DFT results

| Formula | Case | Theory | Remark | ¹¹⁵In quadrupole coupling C_Q (eQV_zz/h) [MHz] |
|---|---|---|---|---|
| amorphous InGaZnO4 | In atom (bonded to 5 O; 3.49 Å from the defect) at interstitial H (charge -1; as a hydroxyl; nearest metals Zn at 2.6 Å, Zn at 2.7 Å, In at 2.7 Å, Ga at 3.1 Å and Ga at 3.3 Å) | HSE06 on r2SCAN geometries | such values missed their lab check, which had only other elements; a learned potential made the glass; metals trap two of the electrons, and in HSE06 such forms are almost never as stable as charge +1; includes a lasting rearrangement of the glass | -246 |